crystal; space group; system; theory; remark; result
ordered Cs0.5Na0.5BiTi2O6; No. 38; biaxial ε∥ = -0.5%, (001) plane; GLLB-SC; -; calculated smallest valence-to-conduction band gap at the same k-point 4.800 eV
lutetium gallium nitride (Lu6Ga2N); No. 225; -; MACE-MPA-0 (machine-learned potential); -; cell volume per atom 22.0 Å³ per atom
scandium hafnium nitride (Sc3Hf2N4); No. 166; uniaxially strained by +1% along [0001]; GGA-PBEsol; -; calculated band gap 0.00 eV
HfZrN2; C2/m; -0.5% biaxial strain in the (001) plane; r²SCAN; -; cell volume per atom 11.7 Å³ per atom
cubic Heusler Mn3Ge; -; -; HSE; doubtful: it includes the strain energy of another functional's geometry; enthalpy of formation 0.60 eV/atom
ScSb3Se4TeS; Pm; at 1.5 GPa; HSE06+D3; -; calculated band gap 0.55 eV
intermetallic Mn5Ir; No. 65; -; GGA-PBEsol; -; "polycrystalline shear wave velocity 3.521 km s⁻¹; θD from elastic constants 513.8 K"
intermetallic Co5Pt4; No. 139; -; rSCAN; -; "mean density of states in a window of roughly ±0.2 eV centred on EF 0.828 states/eV per atom; near-EF spin polarization -69.93 %; maximum local spin moment 2.097 μ_B"